Task: estimate the DFT-PBEsol result for ZnS (P63mc) (+4.5% biaxial strain in the (0001) plane).
Answer: hole mass (harmonic mean over directions) 0.388 m_e, energy relative to the unstrained cell 34.48 meV/atom and mean in-plane stress, positive in tension 6.290 GPa
Experimentally, unstrained ZnS (wurtzite, P63mc) has a hole mass of 0.6 m_e.

Task: estimate the DFT-r2SCAN result for TiSi3O8 (C2/m).
Answer: hole mass (harmonic mean over directions) 1.455 m_e

Task: estimate the vdW-DF result for trigonal ordered Cd0.5Mg0.5S0.5Se0.5 (P3m1).
Answer: hole mass (harmonic mean over directions) 0.434 m_e

Q: What does DFT (LDA) give for rhombohedral sodium thioarsenite (R3c)?
A: The hole mass (harmonic mean over directions) is 1.316 m_e.

Q: What does DFT-PBE give for trigonal Li2AuCl3 (P-3m1)?
A: The hole mass (harmonic mean over directions) is 1.218 m_e.

Task: estimate the DFT-r2SCAN result for Cs4Au6S5 (P31m) (at 0.5 GPa).
Answer: hole mass (harmonic mean over directions) 2.502 m_e

Q: What does rSCAN give for tetragonal ScHf2TaO8 (I-4) (remark: doubtful)?
A: The hole mass (harmonic mean over directions) is 1.723 m_e.

Task: estimate the DFT-PBE result for MgZnGa4O8 (F-43m) (-1.2% biaxial strain in the (110) plane) (remark: doubtful).
Answer: hole mass (harmonic mean over directions) 2.241 m_e